Calculated properties

According to HSE06, a (100)-oriented surface of ordered In0.6Al0.4As0.2Sb0.8 [I-4m2, No. 119] (film 4.5 angstroms in thickness) has an ionization energy of 5.11 eV. At the TASK level, a (110)-oriented surface of antifluorite Mg2C (film 15.3 angstroms in thickness) shows an ionization energy of 3.75 eV. According to PBEsol, the (110) surface of CsTiSeS2 [P-1] (10.3 Å film) has an ionization energy of 4.05 eV. According to HSE06+D3, a freestanding sheet of ordered ZrS0.5Se1.5 [Pmn21, No. 31] (2 ML) (remark: doubtful) has an ionization energy of 6.21 eV.